First-principles data

- RhPS [R3, no. 146]: r2SCAN+rVV10 net magnetic moment 0.00 μB/atom
- GaZnGeN3 [Cm, no. 8], temperature: 300, grain: 20: r2SCAN lattice thermal conductivity in its best direction at 300 K by the Boltzmann equation in r2SCAN 79.42 W/(m K), mean lattice thermal conductivity with one isotope of each element at 300 K by the Boltzmann equation in r2SCAN 81.32 W/(m K), share of the heat-carrying phonons' scattering that is by four-phonon collisions at 300 K by the Boltzmann equation in r2SCAN 3.6 %, free path beyond which half of the heat is carried at 300 K by the Boltzmann equation in r2SCAN 326.5 nm, lattice thermal conductivity along a at 300 K by the Boltzmann equation in r2SCAN 73.25 W/(m K), lattice thermal conductivity along b at 300 K by the Boltzmann equation in r2SCAN 79.42 W/(m K)
- BiPtMg [F-43m, no. 216]: LDA computed band gap 0.00 eV
- TaLuRa2O6 [Fm-3m, no. 225], gap: own, wavelength: 266, thickness: 500: r2SCAN computed Kane energy of the transition across the least direct gap 0.77 eV
- SnZn2P2Te [I-4m2, no. 119]: r2SCAN+rVV10 net magnetic moment 0.00 μB/atom
- NbBO4 [I41/amd, no. 141]: HSE06 computed band gap 4.24 eV
- half-Heusler BiNiMg [F-43m, no. 216]: r2SCAN+rVV10 formation energy -0.21 eV/atom
- (001) BiY2O surface [P4/nmm, no. 129]: r2SCAN surface energy 0.65 J/m2
- Ti12Bi10O39 [P1, no. 1]: r2SCANh computed band gap 2.54 eV
- arsenic trisulfide (As2S3) [P63cm, no. 185], temperature: 600, bands: hse06, doping: 21: Boltzmann transport with scattering in proportion to the density of states (r2SCAN's bands fitted to HSE06's, with spin-orbit coupling) Seebeck coefficient with 10²¹ electrons per cm³ at 600 K, with scattering in proportion to the density of states -112 μV/K, Seebeck coefficient with 10²¹ holes per cm³ at 600 K, with scattering in proportion to the density of states 35 μV/K
- NbTa3Tl2O11 [C2221, no. 20]: r2SCAN bulk modulus 185 GPa
- Pd3Se4 [Fd-3m, no. 227]: optB86b-vdW computed band gap 0.00 eV
- La2Ti4O11 [P31c]: r2SCAN volume 11.3 Å³/atom
- 3R-tantalum disulfide: vdW-DF-cx net magnetic moment 0.00 μB/atom
- kyanite (Al2SiO5) [P-1], temperature: 300: HSE06 lattice thermal conductivity along c at 300 K by the Boltzmann equation in HSE06 23.03 W/(m K); vs observed: thermal conductivity = 14.2 W/(m K) (kyanite, polycrystal, 298 K)
- MgBaAsH [P4/nmm, no. 129], temperature: 300: HSE06 lattice thermal conductivity in its best direction at 300 K by the Boltzmann equation in HSE06 6.80 W/(m K), mean lattice thermal conductivity with one isotope of each element at 300 K by the Boltzmann equation in HSE06 5.55 W/(m K), share of the heat-carrying phonons' scattering that is by four-phonon collisions at 300 K by the Boltzmann equation in HSE06 6.5 %, free path beyond which half of the heat is carried at 300 K by the Boltzmann equation in HSE06 18.2 nm, lattice thermal conductivity along a at 300 K by the Boltzmann equation in HSE06 6.80 W/(m K), lattice thermal conductivity along b at 300 K by the Boltzmann equation in HSE06 6.80 W/(m K)
- GaAl4N5 [Imm2]: r2SCAN net magnetic moment 0.00 μB/atom
- AuO [C2/c]: r2SCAN density 11.04 g/cm³, energy above competing phases 4 meV/atom, cohesive energy 3.25 eV/atom, states at Fermi level 0.19 per eV per atom
- Sn3Ni [P63/m, no. 176]: r2SCAN bulk modulus 65 GPa
- Cd2AgTlTe4 [Pmn21, no. 31]: r2SCAN+rVV10 energy above competing phases 47 meV/atom
- (10-10) WSc2C2N surface [P63/mmc, no. 194]: r2SCAN work function 3.65 eV
- Pt3CaO6 [C2/m, no. 12]: r2SCAN density 8.31 g/cm³, energy above competing phases 253 meV/atom, cohesive energy 4.61 eV/atom
- MgGeWO6 [P42nm, no. 102], temperature: 300, mass of: W, mass: 48.0: Boltzmann equation in r2SCAN+U, with W's mass set to 48 share of the lattice thermal conductivity that is tunnelling between modes at 300 K by the Boltzmann equation in r2SCAN+U, with one element's mass changed 5.41 %, share of the heat-carrying phonons' scattering that is by four-phonon collisions at 300 K by the Boltzmann equation in r2SCAN+U, with one element's mass changed 3.4 %, free path beyond which half of the heat is carried at 300 K by the Boltzmann equation in r2SCAN+U, with one element's mass changed 52.9 nm, lattice thermal conductivity along a at 300 K by the Boltzmann equation in r2SCAN+U, with one element's mass changed 12.52 W/(m K), lattice thermal conductivity along b at 300 K by the Boltzmann equation in r2SCAN+U, with one element's mass changed 12.52 W/(m K), lattice thermal conductivity along c at 300 K by the Boltzmann equation in r2SCAN+U, with one element's mass changed 10.56 W/(m K)
- (10-17) Ir2MgSc2Sb2 surface [R-3m, no. 166]: r2SCAN work function 3.48 eV
- (10-10) Sn3In3Li2 surface [P-3m1, no. 164]: r2SCAN surface energy 0.51 J/m2
- Ti5Si4 [Pnma], (301) surface: r2SCAN surface energy 2.17 J/m2
- Ga2AuLiTe4 [I-42m, no. 121]: HSE06 computed least direct gap 0.94 eV
- Ge5S6 [C2/m]: r2SCAN+D4 with independent particles and HSE06's gap spread of the onset of absorption between polarisations 1.24 eV, limiting solar efficiency of a film 500 nm thick 29.5 %, electronic permittivity by independent particles 6.69, absorption coefficient at 589 nm 10.45 per μm
- InScSe2 [R-3m, no. 166], temperature: 600, bands: hse06, carriers: holes, doping: 19: strained cells' levels (r2SCAN, without spin-orbit coupling) holes' deformation potential 4.1 eV
- SiB2O5 [P212121]: r2SCAN (remark: with a line 95% as strong at 1020 cm⁻¹) strongest infrared line 840 cm⁻¹
- In5AgSe8 [P-42m, no. 111]: r2SCAN+rVV10 density 5.50 g/cm³, energy above competing phases 5 meV/atom, cohesive energy 3.33 eV/atom
- MoTlBr4 [P21/c, no. 14]: r2SCAN volume 31.6 Å³/atom